Computed values

r2SCAN+rVV10 run on PtTaTe5 (Cmcm) finished: shear elastic modulus = 19 GPa, Young's modulus = 49 GPa
r2SCAN+rVV10 run on AsS2 (C2) finished: shear elastic modulus = 10 GPa, Young's modulus = 26 GPa
r2SCAN+D4 run on AlLuO3 perovskite finished: shear elastic modulus = 131 GPa, Young's modulus = 328 GPa
r2SCAN+rVV10 run on SrMgAg2 (P63/mmc) finished: shear elastic modulus = 18 GPa, Young's modulus = 47 GPa
r2SCAN run on AuPd2Mg (I4/mmm) finished: shear elastic modulus = 49 GPa, Young's modulus = 131 GPa
r2SCAN+U run on MnCs2F6 (Fm-3m) finished: shear elastic modulus = 7 GPa, Young's modulus = 19 GPa
r2SCAN run on S8O (Pca2_1) finished: shear elastic modulus = 4 GPa, Young's modulus = 10 GPa
r2SCAN+rVV10 run on Nb3BiTe3 (P6_3/m) finished: shear elastic modulus = 35 GPa, Young's modulus = 90 GPa
r2SCAN+rVV10 run on SnCu2BaS4 (P3_121) finished: shear elastic modulus = 28 GPa, Young's modulus = 74 GPa
r2SCAN run on Y2Si3O3N4 melilite finished: shear elastic modulus = 102 GPa, Young's modulus = 255 GPa
r2SCAN run on Ta3TiSi2 (Fmm2) finished: shear elastic modulus = 132 GPa, Young's modulus = 327 GPa
r2SCAN run on Y4BBr5 (C2/m) finished: shear elastic modulus = 21 GPa, Young's modulus = 51 GPa
r2SCAN run on Hf2YN3 (P-3m1) finished: shear elastic modulus = 159 GPa, Young's modulus = 390 GPa
r2SCAN run on AlCd2CuSeS3 (Cm) finished: shear elastic modulus = 23 GPa, Young's modulus = 62 GPa
r2SCAN run on SnIn5Na6Sb6 (P31m) finished: shear elastic modulus = 11 GPa, Young's modulus = 28 GPa
r2SCAN+rVV10 run on Ni2ZrCaAs2 (P6_3/mmc) finished: shear elastic modulus = 56 GPa, Young's modulus = 143 GPa
r2SCAN+D4 run on AsSe2 (C2/m) finished: shear elastic modulus = 16 GPa, Young's modulus = 41 GPa
r2SCAN run on IrNi3 (Pnma) finished: shear elastic modulus = 110 GPa, Young's modulus = 287 GPa
r2SCAN+rVV10 run on Sc2GaAs (Cmcm) finished: shear elastic modulus = 54 GPa, Young's modulus = 134 GPa
r2SCAN+rVV10 run on Cu2InSe3 (Cc) finished: shear elastic modulus = 20 GPa, Young's modulus = 54 GPa
r2SCAN+U run on rutile MoO2 (P4_2/mnm) finished: shear elastic modulus = 99 GPa, Young's modulus = 263 GPa
r2SCAN+rVV10 run on Rb3Br2Cl (P-3m1) finished: shear elastic modulus = 12 GPa, Young's modulus = 30 GPa
r2SCAN run on GaCuGeS4 (I-4) finished: shear elastic modulus = 34 GPa, Young's modulus = 83 GPa
PBEsol run on SnNbTi2 (Fm-3m) finished: shear elastic modulus = 43 GPa, Young's modulus = 118 GPa
r2SCAN run on Rh3Mg2Si (Cmmm) finished: shear elastic modulus = 92 GPa, Young's modulus = 232 GPa
r2SCAN run on LaYPd4 (Cmcm) finished: shear elastic modulus = 37 GPa, Young's modulus = 99 GPa
r2SCAN run on La2MgO2Se2 (P42/nmc) finished: shear elastic modulus = 38 GPa, Young's modulus = 96 GPa
r2SCAN run on BiRuHf (F-43m) finished: shear elastic modulus = 39 GPa, Young's modulus = 106 GPa
r2SCAN run on ZrCu2Cd (Fm-3m) finished: shear elastic modulus = 58 GPa, Young's modulus = 151 GPa
r2SCAN run on Th5AsS4 (Immm) finished: shear elastic modulus = 42 GPa, Young's modulus = 112 GPa
r2SCAN+rVV10 run on AlHg2CuTe4 (I-4) finished: shear elastic modulus = 19 GPa, Young's modulus = 51 GPa
PBEsol run on Cu4Zr3Ge4 (Immm) finished: shear elastic modulus = 76 GPa, Young's modulus = 195 GPa